Computed values

According to v2-sregTM, IrO2 [Pa-3] (remark: doubtful: the average over energy may be far from the value at the Fermi level itself, and can even change the other way) has an electronic density of states near the Fermi level (within about 0.4 eV) of 0.630 states/eV per atom.
According to MS1, YPd₄P₂ [P4₂/mnm, #136] has an electronic density of states near the Fermi level (within about 0.4 eV) of 0.563 states/eV per atom.
At the optPBE-vdW level, Hf₃Si [I4/mmm, #139] shows an electronic density of states near the Fermi level (within about 0.4 eV) of 0.864 states/eV per atom.
According to rMS-RPBEl, the neutral point defect V_As (site 1 of 2) in ordered YAs₀.₇₅Sb₀.₂₅ [Cmmm, #65] (32-site supercell) has an electronic density of states near the Fermi level (within about 0.4 eV) of 0.175 states/eV per atom.
According to r²SCAN+SOC, the neutral point defect Pt_Ta (site 1 of 2) in TaPt [Pmma, #51] (24-site supercell) has an electronic density of states near the Fermi level (within about 0.4 eV) of 0.584 states/eV per atom.
At the r2SCAN meta-GGA level, the point defect Ga_Si (6-fold site) in Hf₂Ni₁₂Si₇ [P3̄, #147] (1 out of 14) (remark: doubtful: the average over energy may be far from the value at the Fermi level itself, and can even change the other way) shows an electronic density of states near the Fermi level (within about 0.4 eV) of 0.465 states/eV per atom.
At the r2SCAN meta-GGA level, the neutral point defect V_Mg (13-fold site) in Mg₆YAg₄ [P6̄m2, #187] (33-site supercell) shows an electronic density of states near the Fermi level (within about 0.4 eV) of 0.412 states/eV per atom.
At the HSE06 hybrid DFT level, the point defect B_S in rock-salt scandium monosulphide [Fm3̄m, #225] (B doping level: 12.5%) shows an electronic density of states near the Fermi level (within about 0.4 eV) of 0.295 states/eV per atom.
According to WC, Cu14AlSn [Amm2] has an electronic density of states near the Fermi level (within about 0.4 eV) of 0.297 states/eV per atom.
At the SCAN level, the point defect Ta_Hf (6-fold site) in Hf₃Ge₂ [P4/mbm, #127] (Ta doping level: 16.7%) shows an electronic density of states near the Fermi level (within about 0.4 eV) of 0.558 states/eV per atom.
At the r²SCAN+rVV10 level, a neutral Ar interstitial in Sr2IrCoSi2 [P-4m2] (24-atom cell) shows an electronic density of states near the Fermi level (within about 0.4 eV) of 0.464 states/eV per atom.
According to r2SCAN meta-GGA, ScNi₄Ga [Cmmm, #65] has an electronic density of states near the Fermi level (within about 0.4 eV) of 0.648 states/eV per atom.
At the N12 level, CaPd4P2 [P42/mnm] shows an electronic density of states near the Fermi level (within about 0.4 eV) of 0.513 states/eV per atom.
According to r2SCAN meta-GGA, FePd₃Au [C2/c, #15] has an electronic density of states near the Fermi level (within about 0.4 eV) of 0.632 states/eV per atom, an electron spin polarization in an energy window around E_F of -48.80 % and a maximum local spin moment of 3.551 μ_B.
According to r2SCAN meta-GGA, PdAgS₄ [P2/c, #13] has an electronic density of states near the Fermi level (within about 0.4 eV) of 0.510 states/eV per atom.
At the DFT (PBEsol) level, Ti₄ZnGa₁₁ [P4mm, #99] shows an electronic density of states near the Fermi level (within about 0.4 eV) of 0.311 states/eV per atom.
According to optB86b-vdW, Pb substituting for Ta (site 2 of 5) in Ta11Nb [Cmmm] (9.09% Pb) has an electronic density of states near the Fermi level (within about 0.4 eV) of 0.970 states/eV per atom.
At the optB88-vdW level, Fe₅Pt₄Ni₄ [P1̄, #2] shows an electronic density of states near the Fermi level (within about 0.4 eV) of 1.047 states/eV per atom, an electron spin polarization in an energy window around E_F of -43.66 % and a maximum local spin moment of 2.772 μ_B.
According to HSE06+D3(BJ), the neutral point defect V_Ti in titanium(IV) telluride (TiTe₂) [R3̄m, #166] (36-site supercell) has an electronic density of states near the Fermi level (within about 0.4 eV) of 0.276 states/eV per atom.
At the HSE06 hybrid DFT level, Y2Pd6PS7 [R3] (far pair) shows an electronic density of states near the Fermi level (within about 0.4 eV) of 0.208 states/eV per atom.
At the r²SCAN+D3(BJ) level, 1T-VS2 [P-3m1] shows an electronic density of states near the Fermi level (within about 0.4 eV) of 0.520 states/eV per atom, an electron spin polarization in an energy window around E_F of 68.82 % and a maximum local spin moment of 1.142 μ_B.
At the r²SCAN+SOC level, ordered AlP₀.₅As₀.₅ [P6̄m2, #187] shows an electronic density of states near the Fermi level (within about 0.4 eV) of 0.187 states/eV per atom.
At the r²SCAN+SOC level, Mo₂GaC MAX phase shows an electronic density of states near the Fermi level (within about 0.4 eV) of 0.549 states/eV per atom.
At the r2SCAN meta-GGA level, the neutral point defect Bᵢ in uranium boron carbide (UBC) [Cmcm, #63] (24-site supercell) shows an electronic density of states near the Fermi level (within about 0.4 eV) of 1.087 states/eV per atom.
According to OFR2, the neutral point defect Nᵢ in ordered Hf₀.₃₇₅Zr₀.₃₇₅Ti₀.₂₅N [Cm, #8] (48-site supercell) has an electronic density of states near the Fermi level (within about 0.4 eV) of 0.335 states/eV per atom.
According to HISS, β′-Mg₉Si₅ has an electronic density of states near the Fermi level (within about 0.4 eV) of 0.028 states/eV per atom.
According to r2SCAN meta-GGA, Ti₂CoCu₃Al₂ [Pm, #6] has an electronic density of states near the Fermi level (within about 0.4 eV) of 0.643 states/eV per atom.
At the SG4 level, As substituting for Co in B2 CoAl [Pm-3m] (1 in 16) shows an electronic density of states near the Fermi level (within about 0.4 eV) of 0.544 states/eV per atom.
According to HSE06 hybrid DFT, Ta₃As [I4̄, #82] has an electronic density of states near the Fermi level (within about 0.4 eV) of 0.424 states/eV per atom.
At the r²SCAN+SOC level, the point defect Sr_Hf (13-fold site) in Hf₅Te₄ [I4/m, #87] (1 out of 15) shows an electronic density of states near the Fermi level (within about 0.4 eV) of 0.604 states/eV per atom.
At the DFT (PBEsol) level, Ti₄N [Cmmm, #65] shows an electronic density of states near the Fermi level (within about 0.4 eV) of 0.898 states/eV per atom.
At the OFR2 level, HfSnS₂SeTe [P1, #1] shows an electronic density of states near the Fermi level (within about 0.4 eV) of 0.232 states/eV per atom.